Calculated properties

Calculations on lithium silver fluoride (LiAg₂F₆) (space group P321) with r2SCAN yield a formation energy from the elements of -1.67 eV/atom. With r2SCAN, we obtain for calcium yttrium iron oxide (Ca₂YFeO₅) (space group P6₃/mmc) a formation energy from the elements of -2.91 eV/atom. With r2SCAN, we obtain for gallium tantalum oxide (Ga₂TaO₅) (space group P3̄m1) a formation energy from the elements of -2.12 eV/atom. Calculations on La₅P₃Te (space group C2/m) with HSE06 yield a formation energy from the elements of -1.63 eV/atom. Calculations on AuGeSe₃ (space group Pbcn) with r2SCAN+rVV10 yield a formation energy from the elements of -0.15 eV/atom. With r2SCAN+rVV10, we obtain for yttrium bismuth hafnium oxide (YBiHfO₅) (space group P2₁/c) a formation energy from the elements of -3.06 eV/atom. Calculations on barium chloride (BaCl₂) (space group I4₁/amd) with r2SCAN+rVV10 yield a formation energy from the elements of -2.84 eV/atom. Experiment gives BaCl2 (Pnma) a formation enthalpy of -2.972 eV/atom (298 K). With HSE06, we obtain for Br₂I₂RbTl (space group Pnna) a formation energy from the elements of -0.95 eV/atom. Calculations on the Hf-Ru-Cu compound HfRu₅Cu₂ (space group P6̄m2) with r2SCAN yield a formation energy from the elements of 0.01 eV/atom. With r2SCAN+rVV10, we obtain for Cu₃PS₂Se₂ (space group Pmn2₁) a formation energy from the elements of -0.27 eV/atom. With r2SCAN, we obtain for Sm2Mn2Co15 (space group R-3m) a formation energy from the elements of -0.08 eV/atom. Calculations on CsPbBSe3 (space group Pnma) (no spin) with r2SCAN+rVV10 yield a formation energy from the elements of -0.69 eV/atom.